Simulation summary

| crystal | symmetry | case | theory | remark | result |
|---|---|---|---|---|---|
| elementary step Si3H8* → SiH3SiH2* + SiH3* over Si/Ti-terminated C54-TiSi2(131) with lattice axes ordered a < b < c | - | - | harmonic transition-state theory on r2SCAN+rVV10//rev-vdW-DF2 | the same calculation in rev-vdW-DF2 missed its lab check on barriers; it probably has a faster way to split; only an estimate, as no saddle converged | log10 of the forward rate constant in s⁻¹ at 200 °C 10.3; log10 of the forward rate constant in s⁻¹ at 300 °C 10.8; log10 of the forward rate constant in s⁻¹ at 400 °C 11.1; log10 of the reaction probability per gas-surface collision at 300 °C 0.0 |
| adsorbate-free Co (0001) facet | - | O atom (bonded to S, and to Co of the surface) of intact adsorbed MeSO3H, coverage 1.19 per nm² | RPBE ΔSCF on r2SCAN+rVV10 geometries | its lab check passed, but had no case like this; at best metastable, as a reacted form is lower | O 1s BE (vs. EF, one-point calibration to experiment) 532.13 eV |
| W at the coincidence interface of Ir(111) with N-terminated TiN(111) | - | one solute atom per 1.02 nm², matched at 16:13 surface cells, rotated by 13.9°, TiN strained by 0.8% and 0.8% | DFT-PBEsol | the same calculation in r2SCAN missed its lab check; an idealized interface, with no sites tried inside the TiN | solute-induced change in the work of separation per solute atom in the Rice-Wang model, solute on the TiN side after fracture (negative = embrittling) 1.50 eV |
| non-polar Pbcn phase of HfO2 with 6.25% of the cations replaced by Y and 6.25% by Nb | - | clamped to the polar phase's (001) plane at 0% biaxial strain, in its own lowest orientation, one quasi-random Hf28Y2Nb2O64 cell | HSE06 on r2SCAN+rVV10 geometries | not checked against measurements | total energy relative to the ferroelectric orthorhombic (Pca2_1) film 5.3 meV per formula unit |
| reaction Rh(EtCp)(CO)2* → Rh(cyclo[C(CHCH3)CHCHCHCH])(CO)2* + H* on Rh(111) precovered with 7.6 CO per nm² | - | 1.57 nm² cell | optB88-vdW//rev-vdW-DF2 | the same calculation in rev-vdW-DF2 missed its lab check on clean surfaces' barriers; any barrier to entering the layer is left out | transition-state energy relative to the gas-phase reactant -2.28 eV |
| bare α-MoO3(010) | - | ligand transfer O* + SOBr2 → O-SOBr* + Br*, which hands Br to a top Mo atom (originally bonded to 6 O), 1.29 nm² cell | rev-vdW-DF2//r2SCAN+rVV10 | not checked against measurements; a higher saddle may lie on the way; a lower path may exist; the slab may be too thin | activation energy from the adsorbed state 1.61 eV; ETS − E_separated reactants 1.31 eV; energy barrier for the back reaction 0.12 eV; overall activation energy, taken as the largest climb from any state to a later one 1.61 eV |
| β-silicon nitride | - | O-Hf pair (O_i–Hf_Si), charge 0 | DFT (r2SCAN) | - | net atomic charge from Bader analysis for one N atom 3.2 Å from the center of the defect -2.31 e; 2-atom average of the N net atomic charge (Bader) at 3.5 Å from the defect center -2.30 e; net atomic charge from Bader analysis for one N atom 3.7 Å from the center of the defect -2.30 e; net atomic charge from Bader analysis for one Si atom 3.7 Å from the center of the defect 3.09 e; net atomic charge from Bader analysis for one Si atom 3.8 Å from the center of the defect 3.09 e; net atomic charge from Bader analysis for one Si atom 4.0 Å from the center of the defect 3.08 e |
| slab of Ge(100)-(2×1) with one OH and one H bonded to every dimer, OH lining one side of the row and H the other | - | etch step (*Ge)2(*GeH)Ge(OH) + HF(g) + H2O(g) → (*Ge)2GeF(OH) + *GeH2 + H2O(g) (HF breaking the Ge-Ge dimer bond, with H2O as the proton's relay), at the Ge that starts bonded to O at 1.80, Ge at 2.44, Ge at 2.45 and Ge at 2.51 Å, whose 2.51 Å bond breaks, 1.28 nm² cell | HSE06-D3(BJ)//r2SCAN+rVV10 with a ωB97M-V cluster correction | r2SCAN+rVV10 missed its lab check on barriers; a higher saddle may lie on the way | activation energy from the adsorbed state 2.20 eV; energy of the transition state with respect to the infinitely separated reactants 0.77 eV; reverse barrier height measured from the adsorbed product state 1.89 eV |
| C | Fd-3m | interstitial B, net spin 1 μB at charge 0 and 0 μB at charge -1 | DD-r2SCAN | the same atoms are lower as another defect; may be a broken-symmetry spin state; it has rearranged away from the named sites | acceptor level (0/−) above Ev 3.06 eV; acceptor level (0/−) below Ec 2.53 eV |
| amorphous multicomponent oxide with In, Ga and Zn cations in a mole ratio of 1:1:2 | - | In atom (neighbours O at 2.11, 2.12, 2.16 and 2.21 Å; H at 1.92 Å; nearest metal Zn at 2.99 Å; 1.92 Å from the defect) at an O vacancy holding one H (charge 0; as H on metal; the missing O was bonded to 1 In, 1 Ga and 1 Zn; nearest metals In at 2.0 Å, Zn at 2.2 Å, Ga at 2.4 Å, Zn at 3.1 Å and Zn at 3.2 Å) | DFT (r2SCAN) | not checked against measurements; a learned potential made the glass; it may ionize in a larger cell; this method's Ga and In couplings were 30 to 70% too small in two measured radicals; the isotropic part lacks core polarization; this form is never the stable one in HSE06 | ¹¹⁵In isotropic hyperfine coupling constant 1630 MHz; weakest principal hyperfine coupling to the indium-115 nucleus 1598 MHz; second-strongest principal hyperfine coupling to the indium-115 nucleus 1600 MHz; A_max(¹¹⁵In) (hyperfine principal value of largest magnitude) 1693 MHz |
| zirconium dioxide | P21/c, No. 14 | baddeleyite structure, axes a < b < c, β = 99°, in tension along [010], other stresses relaxed | DFT (r2SCAN) | - | lowest normal-mode frequency of a small supercell at tensile strain ε = 10% (centre-of-mass translations omitted, negative for an unstable mode) 3.02 THz |
| cobalt monosilicide | P213, No. 198 | freestanding 0.66 nm (100) film, 12 atomic layers, both faces Co/Si-terminated and cut 0.87 Å above the next Co/Si layer, with 5.2 Cl atoms/nm² adsorbed in an ordered layer on the top face, 300 K, current along the more conductive in-plane <100> axis, by projection on atomic spheres | DFT (r2SCAN) | a lower magnetic state may have been missed; magnetic here, unlike the bulk, perhaps spuriously; functionals differ widely on its moments; very sensitive to the Fermi level | G_ads/G_total (ballistic, adsorbed Cl) 1.0 %; fraction of the ballistic conductance carried by layer 1 from the top (Co) 19.7 %; fraction of the ballistic conductance carried by layer 2 from the top (Si) 0.7 %; fraction of the ballistic conductance carried by layer 3 from the top (Si) 1.2 %; fraction of the ballistic conductance carried by layer 4 from the top (Co) 9.6 %; fraction of the ballistic conductance carried by layer 5 from the top (Co) 9.8 % |
| t-phase ZrO2 (space group P42/nmc) with 6.25 cation% La and 3.12 cation% W | - | stress-free, one quasi-random Zr29La2WO64 cell | r2SCAN+rVV10 | this method missed its lab check | relative energy with respect to the ferroelectric Pca2_1 phase -9.3 meV per formula unit |
| gaseous ZnMePh | - | name: methyl(phenyl)zinc | binary-encounter-Bethe (BEB) theory on G0W0 levels//ωB97X-D3(BJ) | not checked against measurements | electron ionization (EI) cross-section peak energy 74 eV |
| 2H-WSe2 (P63/mmc) substitutionally doped with tellurium to 3.2×10²⁰ cm⁻³ (1% of the selenium sites) | - | bulk layered crystal, periodic array of neutral dopants, at the undoped r2SCAN+rVV10 lattice | r2SCAN+rVV10 | not checked against measurements | direction-averaged linear strain of the lattice at zero stress 0.098 %; lattice strain parallel to c on releasing the cell constraint 0.166 %; stress-free strain perpendicular to c 0.064 %; Δa/a per unit doping concentration 3.04 Å³; theoretical band gap change due to dopant-induced lattice strain alone 0.007 eV |
| zirconium nitride | Fm-3m, No. 225 | vacancy-mediated migration of Ge, on N's site, paired with a vacancy of N | PBEsol on r2SCAN geometries | not checked against measurements | solute–vacancy binding enthalpy at 0 K (positive when the pair is bound) 0.14 eV |
| the reaction MoO2Br2* → MoOBr2* + O* on Mo(110) precovered with 10.7 CO per nm² | - | 1.12 nm² cell | harmonic transition-state theory on optB88-vdW//rev-vdW-DF2 | the same calculation in rev-vdW-DF2 missed its lab check on clean surfaces' barriers; the saddle has no imaginary mode on a rigid slab; any barrier to entering the layer is left out; may be too fast, as any rise to the separated fragments isn't counted; further bonds break past the saddle | log10 of the reactive sticking coefficient at 300 °C, neglecting site blocking by the layer -2.7 |
| gaseous La(NMe2)2(OH) | - | name: bis(dimethylamido)(hydroxo)lanthanum | G0W0@ωB97X-D3(BJ)//ωB97X-D3(BJ) | not checked against measurements | binding energy of occupied level 19 counted down from the HOMO, degenerate levels counted once 24.9 eV; binding energy of occupied level 20 counted down from the HOMO, degenerate levels counted once 26.6 eV; binding energy of occupied level 21 counted down from the HOMO, degenerate levels counted once 26.9 eV; binding energy of occupied level 22 counted down from the HOMO, degenerate levels counted once 29.0 eV |
| a-In-Zn-O (cation ratio In:Zn = 2:1) | - | In atom (bonded to 6 O; 3.71 Å from the defect) at an O vacancy (charge +2; the missing O was bonded to 3 In; nearest metals In at 2.3 Å, In at 2.7 Å, In at 2.8 Å, Zn at 2.9 Å and Zn at 3.0 Å) | HSE06 on r2SCAN geometries | such values missed their lab check, which had only other elements; a learned potential made the glass; includes a lasting rearrangement of the glass; the sign means little, as η is near 1 | ¹¹⁵In quadrupolar coupling constant C_Q -141 MHz |
| hexagonal lanthana | P-3m1, No. 164 | H-Ge pair (H_i–Ge_La), charge +1, spin 1/2, about Cs symmetry | hybrid DFT (HSE06) | this charge is never the stable one | net spin magnetization summed over all Ge sites 0.34 electrons; net spin magnetization summed over all H sites 0.10 electrons; net spin magnetization summed over all La sites 0.05 electrons; net spin magnetization summed over all O sites 0.50 electrons |
| thermal ALD of Ni on Ni(111) from Ni(tmeda)Cl2, then B2H6 | - | doses: 10 Pa for 2 s then 100 Pa for 10 s, with 5 s purges, tmeda: tetramethylethylenediamine | a mean-field microkinetic model on rev-vdW-DF2 (worse than guessing on published processes) | this model missed its lab check; the model has no sink for the precursor's carbon, so any that stays limits growth; saturation is unsure, as dense layers rebuild the surface; self-limited growth, with solid C favoured | net Ni loading per cycle at T = 400 °C 16 atoms/nm² |
| silica | P42/mnm, No. 136 | rutile-type structure, in tension along [110], other stresses relaxed | DFT (r2SCAN) | past the first instability in r2SCAN | energy relative to the unstrained structure at 5% tensile strain 30.1 meV/atom; energy relative to the unstrained structure at 7.5% tensile strain 61.9 meV/atom; energy relative to the unstrained structure at 10% tensile strain 100.0 meV/atom; energy relative to the unstrained structure at 12.5% tensile strain 141.7 meV/atom; energy relative to the unstrained structure at 15% tensile strain 184.8 meV/atom; energy relative to the unstrained structure at 17.5% tensile strain 227.7 meV/atom |
| α-AlF3(01-12) at its sixfold site | - | reaction Al(THF)* + 3 F* → Al vacancy + AlF3(THF)(g) at a top Al atom (originally bonded to 6 F), 1.92 nm² cell | HSE06-D3(BJ)//r2SCAN+rVV10 | not checked against measurements; a state may be metastable | energy change on desorption of the etch product 5.27 eV |
| regular Si-O bond near the interface of SiO2-covered Si0.5Ge0.5(001) strained to the Si lattice constant | - | 0.8 Å into the amorphous SiO2 from interface 1, total charge 0, reaction: Si-O + HF → Si-F + H-O | DFT (r2SCAN) | one path at one site in one model; an end point may not be fully relaxed; only H's modes are counted, with one too many at the saddle; not checked against measurements | zero-point energy of the transition state minus that of the reactant state, with hydrogen -0.062 eV; ZPE(TS) − ZPE(initial state), D isotope -0.044 eV; ΔZPE of the reverse barrier with hydrogen -0.082 eV; zero-point energy correction to the reverse barrier for deuterium -0.058 eV; ΔE_ZPE (reaction, H) 0.020 eV; ZPE correction to the reaction energy (D) 0.014 eV |
| surface reaction CH3CH(CH3)OH(ads) → CH3CH(CH2)OH(ads) + H(ads) on Cp-covered Ir(111) (1.9 Cp nm⁻²) | - | 1.61 nm² cell | harmonic transition-state theory on r2SCAN+rVV10//rev-vdW-DF2 | the same calculation in rev-vdW-DF2 missed its lab check on clean surfaces' barriers; the layer has a lower arrangement that the search missed; may be too fast, as any rise to the separated fragments isn't counted | log10 of the forward rate constant in s⁻¹ at 200 °C 5.5; log10 of the forward rate constant in s⁻¹ at 300 °C 6.6; log10 of the forward rate constant in s⁻¹ at 400 °C 7.4; log10 of the reactive sticking coefficient at 300 °C, neglecting site blocking by the layer -2.6 |
| O vacancy near the interface of SiO2 on the (0001) and (000-1) faces of 4H-SiC | - | 5.2 Å into the amorphous SiO2 from interface 1, the Si face, (0001), of 4H-SiC against SiO2, total charge +1, reaction: Si-H-Si → Si-Si + H on a nearby anion | HISS | one path at one site in one model; not checked against measurements | ETS − EIS 2.68 eV |
| diffusion of the interstitial C along the coincidence interface of Al3Sc(111) with N-terminated WC-type TaN(0001) | - | matched at 1:4 surface cells, rotated by 0°, TaN strained by -1.6% and -1.6% | DFT-PBEsol | the same calculation in r2SCAN missed its lab check; an idealized interface | migration energy barrier in the [10-1] direction 1.33 eV; migration energy barrier in the [-12-1] direction 1.33 eV; lowest activation energy for migration along the boundary minus that in the bulk -0.58 eV; migration barrier in the easiest direction minus the bulk's, plus the segregation energy -0.65 eV |
| amorphous multicomponent oxide with In, Ga and Zn cations in a mole ratio of 3:1:1 | - | O atom (bonded to 2 In and 2 Ga; 3.02 Å from the defect) at an O vacancy with one H 4.0 Å away (charge -1; as H on metal; the missing O was bonded to 2 In and 2 Zn; the metals nearest to the vacant site are Ga at 1.6 Å, In at 1.6 Å, Zn at 2.1 Å, Ga at 3.2 Å and Zn at 3.4 Å) | DFT (r2SCAN) | not checked against measurements; a learned potential made the glass; it may ionize in a larger cell; metals trap two of the electrons, and in HSE06 such forms are almost never as stable as charge +1; without the cell's charged background, about 0.2 eV higher per unit of positive charge; with the core hole its sign may differ | initial-state oxygen 1s core-electron binding energy minus its mean value in the film without defects 0.40 eV; initial-state O 1s core-level shift (CLS) from the same atom's binding energy in the pristine structure 0.04 eV |
| adsorbate-free W (110) facet | - | O atom (bonded to C, and to 2 W of the surface; one of 2 alike) of intact adsorbed W(CO)6, coverage 0.88 per nm² | r2SCAN ΔSCF on r2SCAN+rVV10 geometries | its lab check passed, but had no case like this; partly dissociated, with a bond stretched by over 18%; at best metastable, as a reacted form is lower | O 1s BE (vs. EF, one-point calibration to experiment) 531.23 eV |
| rutile titanium dioxide | P42/mnm, No. 136 | Fe dopant on a Ti site (FeTi), net spin 5 μB at charge -1 and 4 μB at charge -2 | HISS | depends on the cell's size; from an extrapolated curve; such barriers missed their lab check, and real ones can be far lower | classical electron-capture energy barrier from the crossing of the configuration-coordinate curves, initial charge -1 0.02 eV |
| zinc on the silicon site near the interface of a-SiO2 on a-InGaZnO4 | - | 5.3 Å into the amorphous SiO2 from interface 1, at a site bonded to 4 O, Fermi level at the VBM of amorphous InGaZnO4, against hcp Zn and Si | DFT (r2SCAN) | one site in one model; not checked against measurements | E_form(q = 0) 8.89 eV; E_form(q = -1) 10.05 eV; E_form(q = -2) 11.98 eV |
| isolated slab with 6 metal-atom layers built from bulk P21/c Hf0.5Zr0.5O2 in the (-111) orientation | - | Hf and Zr in alternate planes, with 2 H2O taken up on each face, doped with 1 Ti for Hf per 44 Å² cell, dopants in the outermost cation layer at the face with the higher vacuum level before doping | PBEsol on r2SCAN+rVV10 geometries | the same calculation in r2SCAN+rVV10 missed its lab check | dopant segregation energy from the center of the film (negative when segregation is favored) -0.155 eV per Ti |